Simulation summary

DD-r²SCAN + one-dimensional multiphonon theory with HSE06 coupling run on zinc-blende gallium(III) arsenide, O on the As site (OAs), total magnetic moment 0 μB for q = +1 and 1 μB for q = 0 (remark: one charge is never the lowest (negative U); from an extrapolated curve; such values missed their lab check badly, and real capture can be far faster) finished: direct MPE hole capture cross section at room temperature (initial charge 0) = 1.6e-17 cm²